formula	system	functional	result
the first intermediate in the aqueous cleavage of the Si-O bond of Si(OPO(OH)2)(OSiH3)2-OSiH3 (a cluster model of SiO2) by HF2⁻	3 further explicit waters, etchant at 1 mol/L, associative path; at this point: adduct	ωB97M-V/SMD//B3LYP-D4	WBI(Si–O_leaving) 0.54; intrinsic atomic orbital (IAO) charge on the Si center 1.90 e; IAO-derived partial atomic charge on the O being displaced -0.99 e; new-bond Si–F Wiberg index 0.47
the second transition state in the aqueous cleavage of the Si-O bond of Si(OSiH3)F2-OSiH3 (a cluster model of SiO2) by water (helped by F⁻)	3 further explicit waters, etchant at 1 mol/L, associative path; at this point: H transfer	ωB97M-V/SMD//B3LYP-D4	WBI(Si–O_leaving) 0.68; intrinsic atomic orbital (IAO) charge on the Si center 1.95 e; IAO-derived partial atomic charge on the O being displaced -1.03 e
fourth transition state in the aqueous cleavage of the Si-O bond of SiF2-O in the ring SiF2O(SiH2O)4 (a cluster model of SiO2) by water	3 further explicit waters, in pure water, associative path; at this point: Si-O breaks	ωB97M-V/SMD//B3LYP-D4	WBI(Si–O_leaving) 0.24; intrinsic atomic orbital (IAO) charge on the Si center 1.99 e; IAO-derived partial atomic charge on the O being displaced -0.86 e
second saddle point along the reaction path for Si–O bond rupture by HF in water-solvated SiF3-OSi(OH)3 (cluster model for SiO2)	3 further explicit waters, etchant at 1 mol/L, associative path; at this point: Si-O forms and H transfer	ωB97M-V/SMD//B3LYP-D4	WBI(Si–O_leaving) 0.60; intrinsic atomic orbital (IAO) charge on the Si center 2.03 e; IAO-derived partial atomic charge on the O being displaced -1.02 e; Wiberg bond order of the Si–O bond being formed 0.10
first transition state in the aqueous cleavage of the Si-O bond of Si(OPO(OH)2)(OSiH3)2-OSiH3 (a cluster model of SiO2) by acid hydrolysis with H3O⁺	3 further explicit waters, etchant at 1 mol/L, associative path; at this point: Si-O forms	ωB97M-V/SMD//B3LYP-D4	WBI(Si–O_leaving) 0.75; intrinsic atomic orbital (IAO) charge on the Si center 1.90 e; IAO-derived partial atomic charge on the O being displaced -1.00 e; Wiberg bond order of the Si–O bond being formed 0.25
fifth transition state in the aqueous cleavage of the Si-O bond of Si(OH)F2-OSiH3 (a cluster model of SiO2) by H2F3⁻	3 further explicit waters, etchant at 1 mol/L, associative path; at this point: Si-O breaks and H transfer	ωB97M-V/SMD//B3LYP-D4	WBI(Si–O_leaving) 0.07; intrinsic atomic orbital (IAO) charge on the Si center 2.03 e; IAO-derived partial atomic charge on the O being displaced -0.88 e
first transition state in the aqueous cleavage of the Si-O bond of Si(CH3)3-OSi(OH)3 (a cluster model of a silylated oxide or low-k film) by HO2⁻ (keeping its O-O bond)	3 further explicit waters, etchant at 1 mol/L, associative path; at this point: Si-O forms	ωB97M-V/SMD//B3LYP-D4	WBI(Si–O_leaving) 0.56; intrinsic atomic orbital (IAO) charge on the Si center 1.52 e; IAO-derived partial atomic charge on the O being displaced -1.03 e; Wiberg bond order of the Si–O bond being formed 0.21
second intermediate in the aqueous cleavage of the Si-O bond of Si(NH2)2(OH)-OSiH3 (a cluster model of silicon oxynitride) by water	3 further explicit waters, in pure water, associative path; at this point: adduct	ωB97M-V/SMD//B3LYP-D4	WBI(Si–O_leaving) 0.66; intrinsic atomic orbital (IAO) charge on the Si center 1.85 e; IAO-derived partial atomic charge on the O being displaced -1.03 e
second intermediate in the aqueous cleavage of the Si-O bond of SiF-O at a corner of the cube Si8O12, whose other corners bear H (a cluster model of SiO2) by water	3 further explicit waters, in pure water, associative path; at this point: adduct	ωB97M-V/SMD//B3LYP-D4	WBI(Si–O_leaving) 0.69; intrinsic atomic orbital (IAO) charge on the Si center 1.89 e; IAO-derived partial atomic charge on the O being displaced -1.01 e
3rd TS of Si-O scission in SiO2 wet etching (etchant HF, water solvent, cluster model Si(OSiH3)F2-OSiH3)	3 further explicit waters, etchant at 1 mol/L, associative path; at this point: Si-O breaks	ωB97M-V/SMD//B3LYP-D4	WBI(Si–O_leaving) 0.22; intrinsic atomic orbital (IAO) charge on the Si center 2.07 e; IAO-derived partial atomic charge on the O being displaced -0.87 e
aqueous Si(OH)-O at a bridgehead of the cage Si(OSiH2O)3SiH	before the bond indicated by the dash is attacked	ωB97M-V/SMD//B3LYP-D4	WBI(Si–O_leaving) 0.71; intrinsic atomic orbital (IAO) charge on the Si center 1.95 e; IAO-derived partial atomic charge on the O being displaced -1.02 e; orbital energy of the HOMO -10.723 eV; E_LUMO (possibly a diffuse state) 0.723 eV
fourth transition state in the aqueous cleavage of the Si-O bond of SiF3-OSiH3 (a cluster model of SiO2) by NH3	3 further explicit waters, etchant at 1 mol/L, associative path; at this point: Si-O breaks	ωB97M-V/SMD//B3LYP-D4	WBI(Si–O_leaving) 0.07; intrinsic atomic orbital (IAO) charge on the Si center 2.00 e; IAO-derived partial atomic charge on the O being displaced -0.91 e
third transition state in the aqueous cleavage of the Si-O bond of SiF3-OSi(CH3)3 (a cluster model of a silylated oxide or low-k film) by HF with H3O⁺	3 further explicit waters, etchant at 1 mol/L, its parts already together, associative path; at this point: Si-O forms	ωB97M-V/SMD//B3LYP-D4	WBI(Si–O_leaving) 0.45; intrinsic atomic orbital (IAO) charge on the Si center 2.08 e; IAO-derived partial atomic charge on the O being displaced -0.81 e
the intermediate in the aqueous cleavage of the Si-O bond of Si(OSi(OH)3)2(OH)-OSi(OH)3 (a cluster model of SiO2) by water	3 further explicit waters, in pure water, associative path; at this point: adduct	ωB97M-V/SMD//B3LYP-D4	WBI(Si–O_leaving) 0.62; intrinsic atomic orbital (IAO) charge on the Si center 1.87 e; IAO-derived partial atomic charge on the O being displaced -1.02 e
the intermediate in the aqueous cleavage of the Si-O bond of Si(OSiH3)2(NH2)-OSiH3 (a cluster model of silicon oxynitride) by water	3 further explicit waters, in pure water, associative path; at this point: adduct	ωB97M-V/SMD//B3LYP-D4	WBI(Si–O_leaving) 0.64; intrinsic atomic orbital (IAO) charge on the Si center 1.84 e; IAO-derived partial atomic charge on the O being displaced -1.01 e
first intermediate in the aqueous cleavage of the Si-O bond of Si(NH2)2(OH)-OSiH3 (a cluster model of silicon oxynitride) by acid hydrolysis with H3O⁺	3 further explicit waters, etchant at 1 mol/L, associative path; at this point: adduct	ωB97M-V/SMD//B3LYP-D4	WBI(Si–O_leaving) 0.68; intrinsic atomic orbital (IAO) charge on the Si center 1.82 e; IAO-derived partial atomic charge on the O being displaced -1.02 e